Computed values

- La<sub>4</sub>ZnGaO (Cmcm): r²SCAN CIELAB lightness L* 79, CIELAB a* 0.00, CIELAB b* 0.00, C* 0.00
- Ca<sub>2</sub>Mg<sub>3</sub>Zn<sub>3</sub>Ge<sub>3</sub> (P-62m): r²SCAN reflectivity (450 nm) 58 %, reflectivity (550 nm) 47 %, reflectivity (633 nm) 43 %, reflectivity (650 nm) 42 %
- LaCu<sub>2</sub>P<sub>2</sub> (P-3m1): r²SCAN reflectivity (450 nm) 37 %, reflectivity (550 nm) 34 %, reflectivity (633 nm) 32 %, reflectivity (650 nm) 32 %
- Sc<sub>2</sub>VO<sub>4</sub>(AsO<sub>4</sub>) (I-4m2): r²SCAN As 4p orbital occupancy per atom 1.2, occupied As 4p band centre relative to the VBM -4.67 eV, O 2p orbital occupancy per atom 4.9, occupied O 2p band centre relative to the VBM -2.17 eV